Calculated properties

| Crystal | Space group | Case | Functional | Result |
|---|---|---|---|---|
| mercuric oxide (HgO) | P63mc, No. 186 | cell parameters taken from CdO | SCAN+rVV10 | DOS within ~0.2 eV of E_F 0.080 states/eV per atom |
| ZnCd2Se3 | P3m1, No. 156 | -2% uniaxial strain parallel to [0001] | PET-OMAD-S (machine-learned potential) | volume 26.0 Å3/atom |
| SrRu2O6 | P-31m, No. 162 | - | r2SCAN | volume 13.6 Å3/atom |
| In6N2P3As | P3m1, No. 156 | - | WC | E_form 0.03 eV atom⁻¹ |